Compound & Space group & Method & Rigidity modulus [GPa] & Elastic modulus [GPa] \\
\hline
Cu$_{3}$NaSe$_{2}$ & C2/m & r2SCAN+rVV10 & 14 & 39 \\
Mn$_{31}$N$_{32}$W & I4/mmm & r2SCAN & 120 & 300 \\
Cl$_{3}$I$_{3}$La$_{2}$ & P-6 & r2SCAN+rVV10 & 18 & 45 \\
BaPt3Si & P4mm & r2SCAN & 48 & 128 \\
Al$_{4}$C$_{6}$Hf$_{3}$ & R-3m & r2SCAN & 151 & 363 \\
SmTiO3 & Pnma & r2SCAN+U & 73 & 194 \\
tetragonal NaTaO3 & P4/mbm & r2SCAN & 121 & 288 \\
CSc$_{3}$Si & Pm-3m & r2SCAN & 94 & 222 \\
YNi5Al7 & Imm2 & r2SCAN & 92 & 227 \\
PtSb$_{2}$Zr$_{6}$ & P-62m & r2SCAN & 65 & 166 \\
Cu$_{5}$SnTh & Pnma & r2SCAN & 51 & 134 \\
Hf$_{3}$N$_{4}$Sc$_{2}$ & P-3m1 & r2SCAN & 144 & 354 \\
S$_{6}$ScTa$_{2}$ & C2/m & r2SCAN+rVV10 & 29 & 70 \\
CdDy$_{3}$Hg$_{4}$ & R-3m & r2SCAN+rVV10 & 26 & 71 \\
LiCoGa5 & P4/mmm & r2SCAN & 41 & 106 \\
BNiV & Cmcm & r2SCAN & 163 & 405 \\